## Cu2AlGaS4 [I-4]
r2SCAN+D4 results
lowest optical phonon at the zone centre (negative if imaginary): 83.15 cm⁻¹
mean electronic relative permittivity: 6.662
long-wavelength refractive index (mean over directions): 2.581

## O2Ti [P3221, No. 154], (0001) biaxial strain, ε_∥ = +1.6%, ε_⊥ = 0
PBE results
lowest optical phonon at the zone centre (negative if imaginary): 68.37 cm⁻¹